Computed values

According to HISS, a thin (001)-oriented layer of In2PdLa (~11 Å thick, outermost In replaced by Zn) has a calculated band-gap energy of 0.00 eV.

At the LDA level, GaAlN2 in Pca21 shows a calculated band-gap energy of 3.05 eV.

According to PBEsol, SnMg2O4 in Cmc21, no. 36 has a calculated band-gap energy of 2.54 eV.

At the HSE06 level, the (010) In2IrLa surface in Cmcm, no. 63 (film thickness 15.3 Å) shows a calculated band-gap energy of 0.00 eV.

At the HSE06 level, the (10-11) Zn4AgAu2 surface in R-3m, no. 166 (film thickness 7.4 Å) shows a calculated band-gap energy of 0.00 eV.

At the LDA level, Rb3LiAg2Bi2 in Pm shows a calculated band-gap energy of 0.49 eV.

According to HISS+SOC, the (100) TiZr2O6 surface in P42/mnm, no. 136 (film thickness 7.1 Å) has a calculated band-gap energy of 5.26 eV.

At the PBEsol level, AlFeMnNb in F-43m, no. 216 shows a calculated band-gap energy of 0.00 eV.